Simulation summary

Calculations on interstitial B at the Σ5 (310)[001] symmetric tilt grain boundary in fluorite CoSi2 (number of solute atoms per unit GB area = 1.12 nm⁻²) with RPBE (remark: not checked against measurements; a lower structure may exist) yield a segregation energy from the same sort of site in bulk CoSi2 (negative if bound) (most stable site) of -1.03 eV.
Calculations on near-interface Y_Hf in an a-HfO2/a-InGaZn4O7 stack (d = 0.7 Å from interface 1 into a-HfO2, local coordination 5 × O) with TASK (remark: one site in one model; involves a charge at which the stack's own anions bond to each other; the same calculation in HSE06 missed its lab check) yield a transition level above valence band of amorphous InGaZn4O7 (+1/-1) of 0.64 eV.